DFT results

CuZn5 (P4/mmm, #123)
functional: MACE-MPA-0 (machine-learned potential)
remark: doubtful: the cell is unstable against strain in DFT
C44: 15.66 GPa
Poisson's ratio (Voigt–Reuss–Hill average): 0.378
longitudinal sound speed in the polycrystalline material: 3.608 km/s
vt (polycrystal): 1.596 km/s
θD^el: 221.5 K

LiTaO2 (P63/mmc)
functional: vdW-DF-C09
calculated band gap: 1.93 eV